| Crystal | Space group | Method | Remark | Result |
|---|---|---|---|---|
| CeNaCsO3 | P21/m, no. 11 | HSE06 | - | computed minimum direct band gap 4.20 eV; computed Eg^SOC 4.04 eV; computed smallest same-k valence-to-conduction gap with SOC 4.08 eV |
| MnLa2N3 | Immm, no. 71 | HSE06 | - | computed minimum direct band gap 0.94 eV |
| C2H8I2N4S2 | C2/c, no. 15 | HSE06 | - | computed minimum direct band gap 3.24 eV; computed Eg^SOC 3.03 eV; computed smallest same-k valence-to-conduction gap with SOC 3.06 eV |
| Na2TbMoO8P | Ibca, no. 73 | HSE06 | 4f levels left out | computed minimum direct band gap 5.76 eV |
| MnBaSi2S6 | C2/c, no. 15 | HSE06 | - | computed minimum direct band gap 3.31 eV |
| KMgPdCl6 | C2 | HSE06 | - | computed minimum direct band gap 1.90 eV |
| C2H10Cl2N2 | P21/c | HSE06 | - | computed minimum direct band gap 7.04 eV; computed Eg^SOC 6.81 eV |
| SnRbBr2F | P21/m, no. 11 | HSE06 | - | computed minimum direct band gap 3.61 eV; computed Eg^SOC 3.55 eV; computed smallest same-k valence-to-conduction gap with SOC 3.55 eV |